At the RPBE + a Boltzmann size-effect model level, YNi4B (P6/mmm) (averaged over orientations, single crystal with fully diffuse surfaces) (remark: not checked against measurements; its bulk resistivity comes from a calculation that missed its lab check) shows a ρ_film (5 nm, 295 K) of 44.7 micro-ohm cm, a ρ_film (10 nm, 295 K) of 34.0 micro-ohm cm, a ρ_film (20 nm, 295 K) of 28.3 micro-ohm cm and a ρ_film (50 nm, 295 K) of 24.9 micro-ohm cm.
At the r2SCAN with semicore states level, a Ga atom (bonded to 4 O at 1.81 to 1.88 Å) in amorphous InGaZnO4 cooled from the melt at 270 K/ps (sample 6, generated by quenching, no defect introduced) (remark: such values missed their lab check; a learned potential made the glass) shows a ⁷¹Ga C_Q of 15.5 MHz.
At the scalar-relativistic r2SCAN level, an isolated pair of neutral Cr and Hf atoms (lowest electronic state found, classical scattering by the repulsive part of the potential, Hf striking Cr at rest, by laboratory energy) (remark: not checked against measurements) shows a nuclear stopping cross-section Sn(E) at E = 443 eV of 591 eV Å², a nuclear stopping cross-section Sn(E) at E = 1330 eV of 1170 eV Å², a nuclear stopping cross-section Sn(E) at E = 4433 eV of 2290 eV Å² and a nuclear stopping cross-section Sn(E) at E = 13298 eV of 3750 eV Å².
At the r2SCAN+rVV10 level, initially clean GaN(10-10) with 1.0 adsorbed HCl molecules per nm² (0.99 nm² surface cell) shows a VBM of the upper half of the slab vs. vacuum of -6.34 eV and a lowest empty level of the top half of the slab, measured from vacuum of -4.31 eV.
At the r2SCAN+rVV10//rev-vdW-DF2 level, CH3CCH adsorbed on Rh(111) (remark: the same calculation in rev-vdW-DF2 missed its lab check; the slab's lower magnetic state isn't used) shows a ΔE_ads (negative for stable adsorption) of -3.13 eV and a formation energy ΔEf with respect to gaseous CH4 and H2 of 2.18 eV.
At the PBEsol on rescaled r2SCAN geometries level, a free-standing 3.07 nm thick (111) film of Al3Sc (Pm-3m) (13 atomic layers, with 3.5 H atoms/nm² adsorbed in an ordered layer on the top face) (remark: this method missed its lab check on elements' work functions) shows a WF (avg. of top and bottom faces) of 4.27 eV.
According to r²SCAN, an isolated 1.24 nm thick (111) slab of TiSi2 (Fddd) (thickness of 20 atomic layers, both outermost layers Si, each 0.28 Å from the subsurface Si layer as cut, lattice parameters ordered a < b < c) (remark: this method missed its lab check on elements' work functions; partly reconstructed from the ideal cut) has a Φ of 5.02 eV.
At the scalar-relativistic ωB97M-V level, a two-atom system of uncharged Ti and Re in free space (lowest electronic state found, head-on collision, vs. center-of-mass energy) (remark: not checked against measurements; lacks spin-orbit coupling, which matters here) shows a distance of closest approach at 1 eV of 1.646 Å, a distance of closest approach at 3 eV of 1.563 Å, a distance of closest approach at 10 eV of 1.424 Å, a distance of closest approach at 30 eV of 1.261 Å and a distance of closest approach at 100 eV of 1.045 Å.
At the B2GP-PLYP-D3(BJ)//ωB97X-D3(BJ) level, the gas-phase reaction e + GaCl → Cl⁺ + Ga + 2e (remark: not checked against measurements) shows an Eth (thermochemical, 0 K) of 17.63 eV.
At the harmonic transition-state theory on optB88-vdW//rev-vdW-DF2 level, SiICH2CHCH2* → CH2CHCH2* + SiI* on Si-terminated IrSi(011) (lattice parameters b < a < c) (remark: the same calculation in rev-vdW-DF2 missed its lab check on barriers; an adsorbate has partly split) shows a log10 of the reverse rate constant in s⁻¹ at 300 °C, per site at unit coverages of 6.4.
According to transition-state theory on rev-vdW-DF2//r2SCAN+rVV10, the reaction Hf(NO3)4 → HfN4O12* (with its ring open) at a full inhibitor layer of butanethiol (bound by BuSH → C4H9S* + ½ H2; 5.7 per nm²) on bare ruthenium(0001) (1.57 nm² supercell, gas pressure 10 Pa) (remark: not checked against measurements; a product has no bond to the surface, and might desorb; an unconfirmed saddle; the adsorbed precursor is ionized, so this holds only at about one per cell; the inhibitors move aside, over an unknown barrier; with estimated vibrations) has a log10 of the net turnover frequency in s⁻¹ at 150 °C, neglecting competing reactions of -29.1, a log10 of the net turnover frequency in s⁻¹ at 250 °C, neglecting competing reactions of -24.0 and a log10 of the net turnover frequency in s⁻¹ at 350 °C, neglecting competing reactions of -20.4.
At the r2SCAN ΔSCF on r2SCAN+rVV10 geometries level, a surface Ti atom (bonded to 5 N, and to F of the adsorbate; 0.2 Å above the adsorbate-free surface's top heavy atom; one of 3 alike) beside reacted ClF3 (split into Cl (on Ti) and 3 × F (on Ti)) on pristine TiN (100) facet (coverage = 0.86/nm2) (remark: its lab check passed, but had no case like this; its calibration, in a metal, may not carry over; other products may be lower) shows a BE(Ti 2p3/2) relative to the Fermi edge with single-line experimental calibration of 455.74 eV.